Calculations on Ca6PtPbN2 (space group #225) with r²SCAN yield a ρ_calc of 4.96 g/cm^3, an energy relative to competing phases of 0 meV atom⁻¹ and a cohesive energy of 3.99 eV per atom.